According to r2SCAN+rVV10, the etch step (*O)SiF3 + HCl(g) + NH3(g) → *OH + NH3(g) + SiClF3(g) (HCl breaking the last Si-O back bond, with NH3 as the proton's relay; once the site has reacted with 1 HF) on OH-terminated α-quartz SiO2(0001) (geminal silanols, 9.7 OH/nm²) (A_cell = 1.44 nm²) has a change in the cell's outward dipole (after the step, with any gaseous product gone, from the surface before the step) of 0.05 e Å.

At the r2SCAN+rVV10 level, the etch step (*Si)Si(OH)3 + HCl(g) → *SiH + SiCl(OH)3(g) (HCl breaking the last Si-Si back bond) on (111)-oriented silicon in which every top surface atom carries one H atom (A_cell = 1.15 nm²) shows a change in the cell's outward dipole (at the transition state, from the surface before the step) of -0.29 e Å, a Hirshfeld charge of the reacting Cl atom (at the transition state) of -0.19 e, a Hirshfeld charge of the reacting H atom (at the transition state) of -0.01 e and a change in the cell's outward dipole (after the step, with any gaseous product gone, from the surface before the step) of -0.03 e Å.